Calculated properties

amorphous InGaZnO4, Ga atom (bonded to 4 O; 2.37 Å from the defect) at interstitial H (charge -1; as a hydroxyl; nearest metals Ga at 2.4 Å, Ga at 2.5 Å, Ga at 2.7 Å, In at 2.8 Å and Ga at 2.9 Å)
functional: DFT (r2SCAN)
remark: not checked against measurements; a learned potential made the glass; it may ionize in a larger cell; metals trap two of the electrons, and in HSE06 such forms are almost never as stable as charge +1; without the cell's charged background, about 0.2 eV higher per unit of positive charge; with the core hole its sign may differ
initial-state Ga 1s binding energy relative to the average for gallium in the defect-free film: 0.27 eV
initial-state contribution to the Ga 1s binding energy shift, referenced to the same atom with no defect present: 0.46 eV